Computed values

We ran PBEsol on HSE06 geometries on the Be(Si)–Be(Si) pair in 4H-SiC (4H polytype, charge -1, spin 1/2, on the hexagonal site of Si and the hexagonal site of Si, about C1 symmetry, nucleus: Si with 4 C at 1.87 to 1.89 Å, 1.87 Å from the atom with the most spin) and found that its local spin population from Voronoi analysis is 0.006 electrons.